Q: What does HSE06 give for Al3InCd2O8 (R-3m) (on the lattice of Zn2InAl3O8)?
A: The calculated bandgap is 4.1 eV.

Task: estimate the PBEsol result for Ga2AlInS6 (Cm).
Answer: lowest optical-branch frequency at the BZ center (negative for an imaginary mode) 65.37 cm⁻¹, mean high-frequency relative permittivity 7.540 and static refractive index n(0) averaged over directions 2.746